Computed values

| Crystal | Symmetry | Case | Theory | ΔEf [eV/atom] |
|---|---|---|---|---|
| CuFeO(OH)2F | P1, No. 1 | - | r2SCAN+U+rVV10 | -1.40 |
| InNbWN4 | Cc, No. 9 | - | r2SCAN | -0.57 |
| SiTeO5 | P21, No. 4 | - | r2SCAN+rVV10 | -1.88 |
| W5Si2 | P4/nmm, No. 129 | NSP calculation | r2SCAN | -0.13 |
| YNb3C3 | P4/mmm, No. 123 | - | r2SCAN | -0.49 |
| Sr2CoSe4 | Pc, No. 7 | - | r2SCAN | -1.44 |
| Co4Ni3Pd | Amm2 | - | r2SCAN | 0.02 |
| Ti4Mn4Al | R-3, No. 148 | - | r2SCAN | -0.18 |
| Cu5NbO4 | Immm, No. 71 | - | r2SCAN | -0.98 |
| SrSc2O2 | P4/nmm, No. 129 | - | r2SCAN | -2.50 |
| GeS4 | Fdd2, No. 43 | - | r2SCAN+rVV10 | -0.21 |
| SnVO3F | Pmn21, No. 31 | - | r2SCAN+rVV10 | -2.45 |
| Mo2Te3 | P63/mcm | - | r2SCAN+rVV10 | -0.04 |
| Y4B3 | C2/m, No. 12 | - | r2SCAN | -0.35 |
| Pt2WO5 | Pm | - | r2SCAN | -1.31 |
| Y6O8(O2) | C2/m, No. 12 | - | r2SCAN | -3.60 |
| Ag4RuO5 | P-1, No. 2 | - | r2SCAN | -0.45 |
| ScAl4Bi4 | Pm, No. 6 | - | r2SCAN+rVV10 | -0.15 |
| YCu3O3 | R-3c | - | r2SCAN | -1.56 |
| CaYTiNbO6 | Cc, No. 9 | - | r2SCAN | -3.27 |
| ZrTaV2Se6 | P63, No. 173 | - | r2SCAN+rVV10 | -1.16 |
| MgSiO2(TeO3) | Pbcn | - | r2SCAN+rVV10 | -2.36 |
| Al2IrO6 | P-31m, No. 162 | - | r2SCAN | -2.08 |
| Zn2InCrS5 | P3m1, No. 156 | - | r2SCAN+rVV10 | -0.91 |